FePt8 in P-1 / phonons alone in PBEsol, with the spins held in order, at 300 K / mean free path of conduction electrons at room temperature limited by lattice vibrations alone: 5.9 nm / resistivity due to electron-phonon scattering at room temperature: 21.55 μΩ cm
Fe3B2 in Cmmm, orthorhombic / phonons alone in PBEsol, with the spins held in order, at 300 K / mean free path of conduction electrons at room temperature limited by lattice vibrations alone: 7.6 nm / resistivity due to electron-phonon scattering at room temperature: 17.08 μΩ cm
Fe5B3 in I4/mcm, tetragonal / phonons alone in PBEsol, with the spins held in order, at 300 K / mean free path of conduction electrons at room temperature limited by lattice vibrations alone: 3.0 nm / resistivity due to electron-phonon scattering at room temperature: 45.06 μΩ cm
FeZn in P4/mmm / phonons alone in PBEsol, with the spins held in order, at 300 K / mean free path of conduction electrons at room temperature limited by lattice vibrations alone: 26.3 nm / resistivity due to electron-phonon scattering at room temperature: 4.87 μΩ cm